Computed values

According to transition-state theory on optB88-vdW//r²SCAN+rVV10, HfI4 adsorbed on a full inhibitor layer of butanethiol (bound by BuSH → C4H9S* + ½ H2; 6.1 per nm²) on clean Cu(111) surface (1.48 nm² cell) (remark: not checked against measurements; with estimated vibrations) has a log10(k_des/s⁻¹) for molecular desorption at 150 °C of 12.3. According to transition-state theory on optB88-vdW//r²SCAN+rVV10, bis(ethylbenzene)molybdenum adsorbed on a full inhibitor layer of butylphosphonic acid (bound by BuPO3H2 → PC4H10O3* + ½ H2; 5.4 per nm²), less one molecule per cell, on clean W(110) surface (1.48 nm² cell) (remark: not checked against measurements; the reference layer relaxed to a lower form; with estimated vibrations) has a log10(k_des/s⁻¹) for molecular desorption at 150 °C of 9.8, a log10(k_des/s⁻¹) for molecular desorption at 250 °C of 11.5 and a log10(k_des/s⁻¹) for molecular desorption at 350 °C of 12.6. At the transition-state theory on ωB97M-V//r²SCAN+rVV10 level, dimethylbis(methylcyclopentadienyl)hafnium adsorbed on a full inhibitor layer of (dimethylamino)trimethylsilane (bound by SiMe3(NMe2) + H* → SiC3H9* + C2H7N; 2.8 per nm²) on amorphous SiO2 with 4.1 OH per nm² (1.45 nm² cell) (remark: not checked against measurements; one patch of a glass that a learned potential made; the slab has a lower form; with estimated vibrations) shows a log10(k_des/s⁻¹) for molecular desorption at 150 °C of 10.8 and a log10(k_des/s⁻¹) for molecular desorption at 250 °C of 12.3. According to transition-state theory on HSE06-D3(BJ)//r²SCAN+rVV10, methylsilane adsorbed on H-terminated Ge(100)-(2×1), one H per surface dimer atom (1.28 nm² cell) (remark: not checked against measurements) has a log10(k_des/s⁻¹) for molecular desorption at 150 °C of 11.8, a log10(k_des/s⁻¹) for molecular desorption at 250 °C of 12.4, a log10(k_des/s⁻¹) for molecular desorption at 350 °C of 12.8 and a log10(k_des/s⁻¹) for molecular desorption at 450 °C of 13.0.